Calculated properties

Q: What does r2SCAN give for BaPdSi3(110) [I4mm]?
A: The surface formation energy is 0.70 J m⁻².

Task: estimate the r2SCAN result for BaMg8Zn4 [I4/mmm].
Answer: net magnetization 0.00 μ_B/atom

Task: estimate the HSE06 result for SrLa2WO7 [P2_1/c].
Answer: theoretical E_gap 4.64 eV

Task: estimate the r2SCAN result for the (110) surface of Sc5Se4 [I4/m].
Answer: work function Φ 3.02 eV

Task: estimate the r2SCAN result for Hf2Zr3Ti [P-6m2].
Answer: net magnetization 0.00 μ_B/atom

Task: estimate the HSE06 result for CsGaO2 [Fd-3m].
Answer: theoretical direct band gap 4.79 eV, theoretical band gap in the presence of spin-orbit coupling 4.79 eV, D_calc 5.21 g/cm3 and energy relative to competing phases 51 meV atom⁻¹

Q: What does r2SCAN+rVV10 give for LiBa3Sn3 [C2/m]?
A: The volume is 36.1 Å³/atom.

Task: estimate the r2SCAN result for Y2FeAl8 [P4/mmm].
Answer: largest site-resolved magnetic moment 1.67 μB, net magnetization 0.00 T, spin polarization ratio at the Fermi energy (absolute value) 0.00 % and energy of the lowest non-ferromagnetic order relative to the ferromagnetic state -113 meV per magnetic atom

Task: estimate the r2SCANh result for Cu2SiTe2Se [Cmc21].
Answer: theoretical E_gap 1.05 eV

Q: What does r2SCAN+rVV10 give for Rb2Pb2Se3 [C2/c]?
A: The volume is 34.2 Å³/atom.

Q: What does r2SCAN give for YNiRh2B(110) [P4/mmm] (ISPIN = 1)?
A: The work function Φ is 3.63 eV.

Q: What does HSE06 give for Zn3TeS2 [Imm2]?
A: The theoretical direct band gap is 2.13 eV, the D_calc is 4.73 g/cm3 and the energy relative to competing phases is 44 meV atom⁻¹.

Q: What does r2SCAN give for tetragonal Mg2TiO4(210)?
A: The surface formation energy is 1.51 J m⁻².

Q: What does r2SCAN+rVV10 give for ZnSbO3 [R3]?
A: The K0 is 135 GPa.

Q: What does r2SCAN+D4 give for BiAlSe3 [Ama2]?
A: The net magnetization is 0.00 μ_B/atom.

Task: estimate the r2SCAN+rVV10 result for the B_i defect in MgHg2Te3 [Cc].
Answer: binding energy Eb of one inserted B atom -3.02 eV, relaxation volume of one B interstitial 5.0 Å3 and change in total magnetic moment of the cell on adding one B atom 0.00 μB